Calculated properties

formula; symmetry; case; functional; remark; result
Ta2WN3; P-62m; -; PBEsol; -; "DOS within ~0.2 eV of EF 0.489 states/eV per atom; arithmetic mean of the Voigt and Reuss shear moduli 143.3 GPa; E_Hill 376.8 GPa; elastic stiffness c11 491.7 GPa; elastic stiffness c12 279.2 GPa; elastic stiffness c13 215.2 GPa"
B11 AgTi; -; +3% biaxial strain parallel to (001); PBE+rVV10L; -; "DOS within ~0.2 eV of EF 0.454 states/eV per atom; mean biaxial stress (tension positive) 3.633 GPa"
Ir2RhAg intermetallic; P3m1, no. 156; -; PBE; -; "DOS within ~0.2 eV of EF 1.028 states/eV per atom; mean Fermi speed 4.314 10⁵ m/s"
CoAgAl3; P3m1; -; PBEsol; -; DOS within ~0.2 eV of EF 0.267 states/eV per atom
rock-salt YSe; Fm-3m; +1% biaxial strain in the (001) plane; PBE; -; "DOS within ~0.2 eV of EF 0.525 states/eV per atom; mean Fermi speed 7.955 10⁵ m/s; strain-induced change in total energy 2.938 meV per atom; mean biaxial stress (tension positive) 1.977 GPa"
LaIn2; P63/mmc; on the lattice of SrIn2; r2SCAN; doubtful; DOS within ~0.2 eV of EF 0.600 states/eV per atom
zirconium silicide (Zr3Si); Pm-3m, no. 221; lattice fixed to that of Zr3Al; LDA (VWN); -; "DOS within ~0.2 eV of EF 1.064 states/eV per atom; mean Fermi speed 3.383 10⁵ m/s"
B2 ZnAu; -; uniaxial [111] strain of +1%; r2SCAN; -; "DOS within ~0.2 eV of EF 0.223 states/eV per atom; mean Fermi speed 15.86 10⁵ m/s; orientationally averaged unscreened plasma frequency 9.740 eV; in-plane Drude plasma frequency 9.725 eV; c-axis Drude plasma frequency 9.769 eV; bulk resistivity × MFP, directional mean 8.139 10⁻¹⁶ Ω m²"
SrRh2 intermetallic; Fd-3m, no. 227; -; r2SCAN; -; DOS within ~0.2 eV of EF 1.028 states/eV per atom
hexagonal WC; -; ε_biax = +2.25% in the (10-10) plane, all other strains zero; r2SCAN; -; "DOS within ~0.2 eV of EF 0.121 states/eV per atom; orientationally averaged unscreened plasma frequency 2.879 eV; bulk resistivity × MFP, directional mean 33.75 10⁻¹⁶ Ω m²; strain-induced change in total energy 32.52 meV per atom; mean biaxial stress (tension positive) 21.11 GPa"
cubic NbC; -; -; r2SCAN; -; "DOS within ~0.2 eV of EF 0.352 states/eV per atom; mean Fermi speed 8.495 10⁵ m/s; orientationally averaged unscreened plasma frequency 7.657 eV; bulk resistivity × MFP, directional mean 7.162 10⁻¹⁶ Ω m²"
CaPd2Ge2; I4/mmm; -; SCAN; -; DOS within ~0.2 eV of EF 0.482 states/eV per atom